MnRhCoSi (F-43m) (-2% biaxial strain in the (001) plane) was studied in WC, where its calculated band gap equals 0.00 eV.

Within r2SCAN meta-GGA, BaAgGa3 (I4mm) ([001]–[100] shear strain: +1.12%) is found to have a calculated band gap of 0.00 eV.

LiTaRuSi (F-43m) was studied in DFT (PBEsol), where its calculated band gap equals 0.51 eV.

Within HSE06 hybrid DFT, TiSn3O8 (Immm) (-2% (001) biaxial strain) is found to have a calculated band gap of 4.09 eV.

Experimentally, AgSbS2 (phase not stated) has a band gap of 1.72 eV. Within r2SCAN meta-GGA, AgSbS2 (R-3m) is found to have a calculated band gap of 0.30 eV.

Within rSCAN, B2AsSb (R3m) (constrained to the B2PSb lattice) is found to have a calculated band gap of 0.71 eV.

Within r2SCAN meta-GGA, MgAgInSe2S (P1) (56% unlike-species pairs, P1 ordering) is found to have a calculated band gap of 0.88 eV.

In the lab, unstrained VSi2 (P6222) shows a band gap of 0 eV (a metal, no gap). hexagonal VSi2 (-0.5% (11-20) biaxial strain) was studied in optB88-vdW, where its calculated band gap equals 0.00 eV.

BeCdSnO4 (I-4) was studied in GW (G₀W₀@r2SCAN), where its calculated band gap equals 3.56 eV.

Ta3C2 (Cmcm) was studied in HISS, where its calculated band gap equals 0.00 eV.

Within HSE06 hybrid DFT, CrSCl (Pmmn) (remark: doubtful) is found to have a calculated band gap of 1.69 eV.

Within revTPSS, Lu3PBi2 (P-3m1) (-1.5% biaxial strain in the (0001) plane) is found to have a calculated band gap of 0.00 eV.

Within HSE06 hybrid DFT, CrMn3Te8 (R-3m) is found to have a calculated band gap of 0.00 eV.

Within DD-r2SCANH, C7H5IO2 (P21) (at p = 3 GPa) is found to have a calculated band gap of 3.40 eV.

C4H9NO4Se (Pc) (ε_biax = +1.6% in the (001) plane, all other strains zero) was studied in HSE06+D3(BJ), where its calculated band gap equals 5.15 eV.

Ba3Sc4O9 (R3) (on the lattice of Sr3Sc4O9) was studied in DD-r2SCANH, where its calculated band gap equals 5.82 eV.